{"compound": "RbNbS₃", "space_group": "Cmc2₁", "method": "HSE06 hybrid DFT", "computed bandgap [eV]": 0.91}
{"compound": "PdGeSe", "space_group": "P213", "method": "r2SCAN meta-GGA", "net magnetic moment μ [μB per atom]": 0.00}
{"compound": "ZrBrCl₂", "space_group": "Cmcm", "method": "r2SCAN meta-GGA", "lowest principal plasma energy [eV]": 0.15, "α_sol (flat surface) [%]": 71, "plasmonic quality factor −ε1/ε2 at 633 nm": 0.00, "reflectivity at 633 nm [%]": 33, "daylight transmittance at a film thickness of 10 nm [%]": 98}
{"compound": "BiAuO3", "space_group": "Pnma", "method": "r2SCAN meta-GGA", "formation energy from the elements [eV atom⁻¹]": -0.67}